Calculated properties

1. Ag$_2$IrRh [P3m1]: PBEsol lowest optical phonon at the zone centre (negative if imaginary) 56.64 cm⁻¹, resistivity from phonons at 300 K (in the basal plane) 11.32 μΩ cm, resistivity from phonons at 300 K (along c) 16.18 μΩ cm, electron-phonon coupling constant λ 0.305, electrons' mean free path at 300 K 7.905 nm